rhombohedral InGaPAs in R3m | PBE+D3(BJ) | theoretical direct gap Eg,dir: 0.183 eV